First-principles data

With PET-OMAD-S (machine-learned potential), we obtain for GaAl2 [Immm] a formation energy of 0.02 eV/atom.
Calculations on HfZrAl6 [Cmcm, No. 63] with PBEsol (remark: doubtful: it relaxed to a cell whose proportions differ from the given one's by over 8%) yield a formation energy of -0.46 eV/atom.
Calculations on a two-dimensional crystal of Sb2Se2Te [R-3m, No. 166] (1L) with PBE+D3(BJ) yield a formation energy of -0.12 eV/atom.
Calculations on VPtSe2Te2 [Cm, No. 8] with PBE+D3(BJ) yield a formation energy of -0.42 eV/atom.
With r2SCAN, we obtain for MgTiO3 [C2/m, No. 12] a formation energy of -3.23 eV/atom. Measurements on MgTiO3 (R-3) find a formation enthalpy of -1571.1 kJ/mol (298 K).
With PBEsol, we obtain for PbCrO4 [P21/c] a formation energy of -1.72 eV/atom. When it is measured, the formation enthalpy is -930.9 kJ/mol (298.15 K).
With LDA, we obtain for Cd3ZnSeS3 [Pmm2] a formation energy of -0.68 eV/atom.
With PET-OMat-S (machine-learned potential), we obtain for WTa [Ama2, No. 40] a formation energy of 0.06 eV/atom.